Computed values

crystal  symmetry  system  method  remark  defect formation enthalpy ΔH_f [eV]
MgCd2S3  Cm  neutral S vacancy (site 2 of 6), 36-atom cell, from the pure elements  optPBE-vdW  doubtful: it includes the strain energy of another functional's geometry  2.4
Hf3Zr2CN4  #160  neutral Hf-site vacancy (VHf) (site 2 of 3), 30 atoms per supercell, pure elements as reference  r2SCAN  -  4.6